Simulation summary

Formula & Case & Method & Remark & Valence band edge referenced to the upper vacuum level [eV] & Conduction band minimum relative to the top vacuum level [eV] \\
\hline
stack of MoSe2, MoSe2 and WSe2 (bottom to top) in AbA BcB CaC stacking & sites lettered from the bottom, anions in capitals, strained to a common lattice & DFT (LDA) & not checked against measurements & -5.224 & -4.283 \\